Computed values

PET-MAD (a learned potential) gives a Σ3(112) grain boundary in Mo with C at interstitial site 1 and S at interstitial site 2, in a 3-fold supercell a segregation energy per defect of -0.352 eV, a boundary energy of 0.276 J/m² and an excess volume of 0.562 Å.

r²SCAN predicts that the sulfur dopant replacing silicon at site 1 of atomic plane 2 (coordinated by 4 Si) at the interface between silicon and amorphous Ti0.50Si0.50, sample 23 has a volume added by the dopant of 0.369 Å³, an energy left once the dopant is taken out of 0.00024 eV and a volume change left once the dopant is taken out, in size of 0.013 Å³.

PET-MAD (a learned potential, unrelaxed) predicts that Si-site As at the junction of amorphous Ti0.50Si0.50 with Si (wide sample no. 6, plane 1, site no. 5, local environment: 1 Ti, 4 Si) has a segregation energy from the bulk of -0.0266 eV.

kinetic Monte Carlo on PET-MAD (a learned potential) gives oxygen on the (0001) face of zirconium after a 3-langmuir dose of O2 at 350 K an oxygen coverage of 0.62 ML.

HSE06 (our DFT code, unrelaxed) predicts that the gallium dopant replacing silicon at site 1 of atomic plane 3 (coordinated by 4 Si) at the interface between silicon and amorphous Zr0.50Si0.50, sample 3 has a segregation energy from the bulk of -0.731 eV and a shift of the electron barrier of 0.669 eV.

PET-MAD (a learned potential, unrelaxed) gives the Si-site selenium dopant surrounded by 4 Ti and 2 Ge within amorphous Ti0.50(Si,Ge)0.50 in contact with Si0.5Ge0.5 (site 4, sample 14) a segregation energy from the bulk of -1.76 eV.

PET-MAD (a learned potential) gives oxygen on the (0001) face of ruthenium after a 3-langmuir dose of O2 at 400 K an adsorption energy of the last O atoms of -3.40 eV and a mean O adsorption energy of -3.48 eV.

LDA (CP2K, on a learned potential's structure) gives the Cl-doped Ir Σ11(332) grain boundary (loose and tight sites both substituted) a specific resistance of 0.7596 fΩ m².

LDA (SIESTA, on a learned potential's structure, single-ζ) predicts that a (20-23) grain boundary in ruthenium with oxygen occupying interstitial position 3 has a specific resistance of 0.8226 fΩ m².

HSE06 gives interfacial B hopping in Si(001)/SiO2 (model A, charge state +1, path Si⁰-Si¹⁺-O, entry 27: r(Si-Si) = 2.35 Å, θ(Si-O-Si) = 141°) (remark: the structure didn't stay intact) a formation energy relative to the atom in crystalline Si and a host with the same charge of 2.08 eV, an energy change in the hop of -2.00 eV and a migration barrier of 0.896 eV.

r2SCAN (VASP, relaxed) predicts that the gallium dopant replacing silicon at site 4 of atomic plane 4 (coordinated by 4 Si) at the interface between silicon and amorphous Ti0.33Si0.67, sample 1 has a segregation energy from the bulk of -0.337 eV, a shift of the electron barrier of 0.663 eV and a volume added by the dopant of 0.468 Å³.

kinetic Monte Carlo on r2SCAN (our DFT code) gives oxygen on Pt(111), after 100 L of O2 at 300 K an oxygen coverage of 0.19 ML.

PET-MAD (a learned potential, unrelaxed) predicts that the Si/amorphous Ti0.50Si0.50 interface (sample 14) with B in place of Si at site 4 of layer 2 (neighboring atoms: 3 Ti and 3 Si) has a segregation energy from the bulk of -0.175 eV.

PET-MAD (a learned potential) gives a Σ9(114) grain boundary in Ir, second form, with its tight atom taken out a segregation energy per defect of -0.627 eV, a boundary energy of 1.90 J/m² and an excess volume of 0.473 Å.

HSE06 (VASP) gives the +2%-strained Pt(1 ML)/Ir(111) surface with adsorbed oxygen a O adsorption energy at 1/4 ML of -0.774 eV, a O adsorption energy from 1/4 to 1/2 ML of -0.356 eV, a O adsorption energy from 1/2 to 1 ML of 0.899 eV and a change in work function at 1/4 ML of 0.60 eV.

r²SCAN predicts that the Cu Σ17(223) GB with Si interstitials at both site 1 and site 2 has a segregation energy per defect of -0.0566 eV, a boundary energy of 0.651 J/m², an excess volume of 1.02 Å and a specific resistance of 0.3773 fΩ m².